Simulation summary

rev-vdW-DF2 gives the elementary step TiBr2* → TiBr* + Br* over the silicon-terminated (021) facet of C49-phase TiSi2 (axis convention a < c < b) a breaking Ti-Br bond distance at the TS of 3.42 angstrom, a magnitude of the imaginary frequency at the transition state in the rigid-slab approximation of 30 cm⁻¹, a q_Bader(ads) at the TS of 0.11 e and a zero-point vibrational energy correction to the forward reaction barrier of 0.00 eV.